Calculated properties

In2AlNAs2 in P3m1; DFT (PBEsol); incompressibility: 74 GPa
MgPtPd2 in P4/mmm, under biaxial strain of -2% in the (001) plane; HSE12s; minimum optical phonon frequency ω_min at the Γ point (imaginary modes negative): 127.2 cm^-1
Mg2Sc2MoWO8 in C2/m, -1.5% uniaxial strain along [010]; PET-OMat-S (machine-learned potential) (remark: not the ground state; doubtful: it relaxed to a cell whose proportions differ from the given one's by over 8%); volume: 12.5 Å^3/atom
NaSnN in P63mc; PBEsol on HSE06 bands + SOC (remark: doubtful); μe,ab (300 K): 610.5 cm²/Vs